## clean Co(0001), surface Co atom (bonded to 9 Co, and to O of the adsorbate; 0.1 Å above the adsorbate-free surface's top heavy atom; one of 2 alike) beside the adsorbed product of the step OMe* → O* + CH3* (earlier: OMe is adsorbed alone), surface coverage 1.19 nm⁻²
r²SCAN on r²SCAN+rVV10 geometries results
remark: the product may have lower forms
Bader charge of Co (ground state): 0.25 e
Bader charge of Co (with the core hole, counting its charge): 0.10 e
local spin moment of Co (ground state): 1.88 μB
local spin moment of Co (with the core hole): 0.56 μB